Computed values

When H2O2 adsorbed on bare NiAl(110) (coverage 1.08 per nm², intact) is calculated with r2SCAN+rVV10 (remark: at best metastable, as a reacted form is lower in r2SCAN+rVV10), the shortest bond from adsorbate O to surface Al is 2.02 Å, the maximum adsorption-induced O–O bond length change is 0.026 Å and the largest Δr(O–H) upon adsorption is 0.022 Å.
When adsorbed H2O on a bare α-Al2O3 (0001) surface (non-dissociative adsorption, θ = 0.73 nm⁻²) is calculated with r2SCAN+rVV10, the shortest bond from adsorbate O to surface Al is 1.93 Å and the largest Δr(O–H) upon adsorption is 0.012 Å.